Crystal; Space group; Method; Remark; Highest zone-center phonon frequency [cm-1]
HgSrBaSi; F-43m, No. 216; GGA-PBEsol; without LO-TO splitting; 150
Nb6HfP4; P-6m2, No. 187; MACE-MPA-0 (machine-learned potential); without LO-TO splitting; 398